Computed values

We ran ωB97M-V//r²SCAN+rVV10 on acetylacetone (enol) adsorbed on Si(111), with one Cl on each top Si atom (coverage 0.87 per nm², intact) (remark: not checked against measurements) and found that its adsorption energy, negative when adsorption is favourable is -0.45 eV.

We ran RPBE-D3//r²SCAN+rVV10 on Ta(NtBu)(NMe2)3 adsorbed on α-cristobalite SiO2(101) with 4.9 single silanols per nm² (coverage 0.61 per nm², intact) (remark: the same calculation in r2SCAN+rVV10 missed its lab check; at best metastable, as a reacted form is lower in r2SCAN+rVV10) and found that its adsorption energy, negative when adsorption is favourable is -1.11 eV.

We ran rev-vdW-DF2//r²SCAN+rVV10 on aniline adsorbed on hydroxylated monoclinic HfO2(-111), with 2.3 terminal OH and 2.3 bridging OH per nm² (coverage 0.76 per nm², intact) (remark: not checked against measurements) and found that its adsorption energy, negative when adsorption is favourable is -1.47 eV.

We ran RPBE-D3//r²SCAN+rVV10 on acetic acid adsorbed on amorphous Al2O3 with 7.2 F per nm² (coverage 0.90 per nm², intact) (remark: not checked against measurements; one small patch, and a learned potential made the glass; the surface is metastable, as it has a lower form) and found that its adsorption energy, negative when adsorption is favourable is -1.53 eV.

When atomic Cl adsorbed on Ru(0001), with a quarter layer of O in hcp hollows (2×2) (coverage 0.99 per nm²) is calculated with vdW-DF2 (remark: not checked against measurements), the adsorption energy, negative when adsorption is favourable is -2.84 eV and the E_ads (vs. ½ Cl2) is -1.70 eV.

We ran r²SCAN+rVV10 on HfCp2Cl2 adsorbed on bare Mo(110) (coverage 0.89 per nm², intact) (remark: this method missed its lab check; at best metastable, as a reacted form is lower in r2SCAN+rVV10) and found that its adsorption energy, negative when adsorption is favourable is -2.44 eV.

We ran r²SCAN+rVV10 on WCl5 on hydroxyl-covered wurtzite ZnO (10-10) with μ1-OH, bridging OH and H2O densities of 3.0, 3.0 and 3.0 nm⁻², respectively (coverage 0.75 per nm², intact) (remark: not checked against measurements; a bond of the surface opens) and found that its adsorption energy, negative when adsorption is favourable is -3.05 eV.

When HCOOH/a-Si2N2O (surface groups per nm²: 1.7 NH2, 3.4 OH, 3.4 NH) (coverage 0.85 per nm², intact) is calculated with rev-vdW-DF2//r²SCAN+rVV10 (remark: not checked against measurements; one small patch, and a learned potential made the glass; the surface is metastable, as it has a lower form), the adsorption energy, negative when adsorption is favourable is -0.90 eV.

When CH3C(CH3)NH adsorbed on the Si-terminated (10-11) surface of hexagonal MoSi2 is calculated with RPBE//rev-vdW-DF2 (remark: the same calculation in rev-vdW-DF2 missed its lab check), the surface binding energy of the adsorbate, Eb (negative if bound) is -0.69 eV and the formation energy relative to CH4(g), NH3(g) and H2(g) is 2.79 eV.

When Ti(OiPr)4 adsorbed on Ge(100)-(2×1), with one H on each dimer atom (coverage 0.39 per nm², intact) is calculated with HSE06-D3//r²SCAN+rVV10 (remark: not checked against measurements), the adsorption energy, negative when adsorption is favourable is -0.93 eV.

We ran vdW-DF2 on tBuNH2 adsorbed on bare cubic TaN(100), distorted (coverage 0.65 per nm², intact) (remark: the same calculation in r2SCAN+rVV10 missed its lab check; the thin slab distorts; the surface is metastable, as it has a lower form) and found that its adsorption energy, negative when adsorption is favourable is -1.26 eV.

When CH3Cl adsorbed on the Si-terminated Mo5Si3(110) surface is calculated with RPBE//rev-vdW-DF2 (remark: the same calculation in rev-vdW-DF2 missed its lab check), the surface binding energy of the adsorbate, Eb (negative if bound) is 0.29 eV and the formation energy relative to CH4(g), HCl(g) and H2(g) is 1.23 eV.

We ran r²SCAN+rVV10//rev-vdW-DF2 on H2O adspecies on the Si termination of tetragonal WSi2(112) (remark: the same calculation in rev-vdW-DF2 missed its lab check) and found that its surface binding energy of the adsorbate, Eb (negative if bound) is -0.59 eV.

We ran r²SCAN+rVV10 on pyrrole adsorbed on bare NiAl(110) (coverage 1.08 per nm², intact) (remark: this method missed its lab check) and found that its adsorption energy, negative when adsorption is favourable is -0.66 eV.

When β-Si3N4(0001) with 6.0 F and 6.0 NH per nm² and adsorbed MoF6 (coverage 0.67 per nm², intact) is calculated with HSE06-D3//r²SCAN+rVV10 (remark: not checked against measurements; the gap nearly closes, so it's sensitive to the cell and method), the adsorption energy, negative when adsorption is favourable is -0.38 eV.

We ran HSE06-D3//r²SCAN+rVV10 on SiH2I2 adsorbed on a free monolayer of MoS2 (coverage 0.72 per nm², intact) (remark: not checked against measurements) and found that its adsorption energy, negative when adsorption is favourable is -0.79 eV.

We ran ωB97M-V//r²SCAN+rVV10 on WCl5 adsorbed on bare monoclinic ZrO2(-111) (coverage 0.75 per nm², intact) (remark: not checked against measurements; at best metastable, as a reacted form is lower in r2SCAN+rVV10) and found that its adsorption energy, negative when adsorption is favourable is -3.96 eV.

When SiF3N(CH3)2 adsorbed on the Si-terminated NbSi2(10-12) surface is calculated with RPBE//rev-vdW-DF2 (remark: the same calculation in rev-vdW-DF2 missed its lab check), the surface binding energy of the adsorbate, Eb (negative if bound) is 0.30 eV and the formation energy against CH4(g), NH3(g), SiH4(g), HF(g) and H2(g) is -1.34 eV.

We ran r²SCAN+rVV10//rev-vdW-DF2 on SiCl4 adsorbed on the Cu(111) surface (remark: the same calculation in rev-vdW-DF2 missed its lab check) and found that its surface binding energy of the adsorbate, Eb (negative if bound) is -0.52 eV and its formation energy relative to HCl(g), SiH4(g) and H2(g) is -3.84 eV.

We ran vdW-DF2 on Hf(OtBu)4 adsorbed on TiN(111), with a full layer of NH in the places of the next N (coverage 0.68 per nm², intact) (remark: not checked against measurements; an idealized termination) and found that its adsorption energy, negative when adsorption is favourable is -0.95 eV.

When Pt(MeCp)Me3 adsorbed on a free sheet of graphene (coverage 0.77 per nm², intact) is calculated with rev-vdW-DF2//r²SCAN+rVV10 (remark: not checked against measurements), the adsorption energy, negative when adsorption is favourable is -0.52 eV.

When ZrCl4 adsorption on fluorinated β-Ga2O3(010) (2.9 F_t and 8.7 F_br per nm²) (coverage 0.73 per nm², intact) is calculated with r²SCAN+rVV10 (remark: not checked against measurements; the surface is metastable, as it has a lower form; a bond of the surface opens), the adsorption energy, negative when adsorption is favourable is -2.34 eV.

When surface-bound SiI3CH3 on silicon-terminated C54-TiSi2(111) is calculated with rev-vdW-DF2 (remark: this method missed its lab check), the surface binding energy of the adsorbate, Eb (negative if bound) is -0.68 eV and the E_form using CH4, SiH4, HI and H2 gases as references is -2.64 eV.

We ran optB88-vdW//rev-vdW-DF2 on Al(acac)I2 adsorbed on Al/Rh-terminated RhAl(110) (acac: acetylacetonate) (remark: the same calculation in rev-vdW-DF2 missed its lab check; an adsorbate has partly split; some starts fell apart, so it may be short-lived) and found that its surface binding energy of the adsorbate, Eb (negative if bound) is -2.99 eV and its E_form (ref. Al(s), CH4(g), H2O(g), HI(g), H2(g)) is -1.98 eV.